First-principles data

Crystal, System, Method, Remark, Initial-state Ga 1s binding-energy shift (relative to its element's mean in the defect-free film) [eV], Initial-state Ga 1s binding-energy shift (relative to the same atom without the defect) [eV]
amorphous form of Ga2O3, "Ga atom (bonded to 5 O; 3.48 Å from the defect) at interstitial H (charge -1; as a hydroxyl; nearest metals Ga at 2.3 Å, Ga at 2.5 Å, Ga at 2.7 Å, Ga at 2.8 Å and Ga at 3.0 Å)", DFT (r2SCAN), "not checked against measurements; a learned potential made the glass; metals trap two of the electrons; includes a lasting rearrangement of the glass; without the cell's charged background, about 0.2 eV higher per unit of positive charge; with the core hole its sign may differ", -0.32, 0.16
amorphous In-Ga oxide (In:Ga = 1:2), "Ga atom (bonded to 5 O; 3.82 Å from the defect) at interstitial H (charge +1; as a hydroxyl; nearest metals Ga at 2.5 Å, Ga at 2.7 Å, Ga at 2.7 Å, In at 2.7 Å and Ga at 3.3 Å)", DFT (r2SCAN), "not checked against measurements; a learned potential made the glass; without the cell's charged background, about 0.2 eV higher per unit of positive charge; with the core hole its sign may differ", -0.38, 0.06
amorphous In-Ga-Zn oxide (In:Ga:Zn = 1:4:1), "Ga atom (bonded to 4 O; 3.63 Å from the defect) at an O vacancy holding two H (charge 0; as two H on metals; the missing O was bonded to 1 In, 1 Ga and 2 Zn; nearest metals Zn at 1.9 Å, Zn at 2.0 Å, In at 2.2 Å, Ga at 2.3 Å and Ga at 3.6 Å)", DFT (r2SCAN), not checked against measurements; a learned potential made the glass; includes a lasting rearrangement of the glass; with the core hole its sign may differ, 0.24, 0.28